Q: What does r²SCAN+rVV10 with HSE06 band edges give for a bilayer with PtSe2 on top of Cu2WS4?
A: The electron barrier from the lower sheet into the upper is -0.265 eV.

Q: What does r²SCAN+rVV10 with HSE06 band edges give for the Ta2O5(100) (C2/c)/Ba3P2O8(0001) (R-3m) interface?
A: The valence offset (film less substrate) is -3.24 eV and the conduction offset (film less substrate) is -5.61 eV.

Task: estimate the r²SCAN+rVV10 result for andalusite-structured Al2SiO5(101) with a Cr(110) overlayer.
Answer: spacing 1.52 Å

Q: What does HSE06 give for Ruddlesden–Popper Ba3Sn2O7?
A: The complexity factor of the electrons in HSE06 is 1, the electron mass in HSE06, in the lightest direction is 0.32 mₑ, the electron mass in HSE06, in the heaviest direction is 0.59 mₑ, the least vertical distance from the electrons' band to the next, near its edge, in HSE06 is 1.88 eV, the assured complexity factor of the electrons in HSE06 is 1 and the assured density-of-states mass of the electrons in HSE06 is 0.38 mₑ.

Task: estimate the r²SCAN+rVV10 with HSE06 band edges result for the CsF(100) (Fm-3m)/TmNiSb(110) (F-43m) interface, coincidence cell 3 (remark: 4f levels left out).
Answer: valence offset (film less substrate) -6.42 eV and conduction offset (film less substrate) 0.541 eV

Task: estimate the r2SCAN result for a (10-10)-oriented surface of CdZn4S5 [P3m1].
Answer: surface energy 0.45 J/m2

Task: estimate the r²SCAN+rVV10 result for Ir2Si(001) (Pnma)/NbAs2(001) (C2/m).
Answer: shortest distance across 2.41 Å and contact potential 1.03 eV

Task: estimate the r²SCAN+rVV10 result for LaLuO3(100) (Pnma)/NaTmS2(10-14) (R-3m).
Answer: work of separation 1.07 J/m², shortest distance across 2.12 Å and interface dipole -0.416 eV

Q: What does r²SCAN+rVV10 give for TiAl3(112) (I4/mmm)/CaMoO4(001) (I4_1/a) (remark: this method failed a lab check: work of separation)?
A: The work of separation is 1.66 J/m².

Task: estimate the r²SCAN+rVV10 result for P42/mnm MoO2(100) on Cmcm Sr3Sn2O7(100).
Answer: shortest distance across 2.59 Å and interface dipole 2.00 eV

Task: estimate the r²SCAN+rVV10 result for YZn(100) (Pm-3m)/Sb2S3(100) (Pnma) (remark: this method failed a lab check: work of separation).
Answer: work of separation 3.57 J/m²

Task: estimate the r²SCAN+rVV10 result for Ti5Si3(10-10) (P6_3/mcm)/As2Te3(001) (C2/m) (remark: this method failed a lab check: work of separation).
Answer: work of separation 3.10 J/m²

Q: What does r²SCAN with HSE06 band edges give for a MnRu gate on amorphous SiO2 (remark: a learned potential made the glass; doubtful)?
A: The hole barrier is 4.94 eV.

Q: What does r²SCAN+rVV10 give for antifluorite-structured Na2O(111) with a Pd(111) overlayer?
A: The spacing is 2.60 Å.

Q: What does r²SCAN+rVV10 give for BaBr2(001) (Pnma)/SiO2(10-10) (P3_221)?
A: The shortest distance across is 2.26 Å.

Task: estimate the HSE06 with spin–orbit coupling result for In0.5Ga0.5P/AlP on GaAs(001).
Answer: electron barrier from the first layer into the second -0.471 eV, hole barrier from the first layer into the second 0.417 eV, calculated first layer's gap 1.94 eV and calculated second layer's gap 1.89 eV

Task: estimate the r²SCAN+rVV10 with HSE06 band edges result for Re(0001) (P6_3/mmc) deposited on AgScO2(11-20) (R-3m), coincidence cell 4 (remark: this method failed a lab check: a barrier's change between two metals on one substrate).
Answer: electron barrier 1.22 eV and hole barrier 2.30 eV

Task: estimate the r²SCAN with HSE06 band edges result for a Sb/GaSb(100) Schottky junction (remark: this method failed a lab check: a barrier's change between two contacts on one III–V crystal; this method failed a lab check: a barrier's change between two nitrides or other such compounds on Si or Ge).
Answer: electron barrier 0.239 eV and hole barrier 0.299 eV
Measurements on Sb on GaSb find a Schottky barrier for electrons of 0.42 eV (300 K, n-type; average where reported values spread).

Q: What does r²SCAN+rVV10 give for Ba3In2O6(001) (I4/mmm)/PbS(100) (Fm-3m)?
A: The work of separation is 1.01 J/m², the shortest distance across is 2.57 Å and the interface dipole is -1.72 eV.

Task: estimate the HSE06 with r²SCAN's spin-orbit shift result for a bilayer with HfSSe on top of ZrSe2.
Answer: calculated lower sheet's gap 1.08 eV and calculated upper sheet's gap 1.41 eV

Task: estimate the r²SCAN+rVV10 result for Ag(110) (Fm-3m)/BaTe2(112) (I4/mcm) (remark: this method failed a lab check: work of separation).
Answer: work of separation 1.03 J/m²

Task: estimate the r²SCAN+rVV10 with HSE06 band edges result for Pnma SnS(100) on R-3m Bi2Se3(0001).
Answer: valence offset (film less substrate) 1.00 eV and conduction offset (film less substrate) 2.01 eV

Task: estimate the r²SCAN+rVV10 with HSE06 band edges result for the BaMg2As2(10-11) (P-3m1)/Ba2PdF6(111) (Cmce) interface.
Answer: valence offset (film less substrate) 2.84 eV and conduction offset (film less substrate) 0.393 eV

Task: estimate the r²SCAN+rVV10 result for Ni(111) (Fm-3m)/ScSb(100) (Fm-3m).
Answer: work of separation 2.60 J/m², shortest distance across 2.49 Å and contact potential 0.699 eV

Q: What does r²SCAN+rVV10 give for TiN(100) (Fm-3m)/HfRu(100) (Pm-3m)?
A: The work of separation is 2.93 J/m², the shortest distance across is 2.24 Å and the contact potential is -1.20 eV.

Task: estimate the r²SCAN+rVV10 with HSE06 band edges result for the Fe2O3(01-12) (R-3c)/HfO2(110) (Fm-3m) interface.
Answer: valence offset (film less substrate) 0.557 eV and conduction offset (film less substrate) -1.43 eV

Q: What does HSE06 with spin–orbit coupling give for the junction between AlxGa1−xSb (x = 0.0625) and AlSb, (001) orientation, at the in-plane lattice constant of GaSb?
A: The electron barrier from the first layer into the second is 0.398 eV, the hole barrier from the first layer into the second is 0.418 eV, the calculated first layer's gap is 0.640 eV and the calculated second layer's gap is 1.46 eV.

Q: What does r²SCAN+rVV10 give for PtSn(10-10) (P6_3/mmc)/Sc2Si2O7(010) (C2/m) (remark: this method failed a lab check: work of separation)?
A: The work of separation is 1.14 J/m².

Q: What does r²SCAN+rVV10 with HSE06 band edges give for Rh(100) (Fm-3m) deposited on CaSnO3(100) (Pnma) (remark: this method failed a lab check: a barrier's change between two metals on one substrate)?
A: The electron barrier is 0.919 eV and the hole barrier is 3.29 eV.

Q: What does r²SCAN+rVV10 give for Cu6Sn5(001) (C2/c)/Ca2ZnN2(001) (I4/mmm) (remark: this method failed a lab check: work of separation)?
A: The work of separation is 1.21 J/m².

Q: What does r²SCAN+rVV10 give for W(110) (Im-3m)/TiAl3(112) (I4/mmm)?
A: The work of separation is 4.85 J/m², the shortest distance across is 2.65 Å and the contact potential is 0.834 eV.

Q: What does r²SCAN+rVV10 give for In(110) (I4/mmm)/PtSn2(111) (Fm-3m)?
A: The work of separation is 1.07 J/m², the shortest distance across is 2.88 Å and the contact potential is -0.196 eV.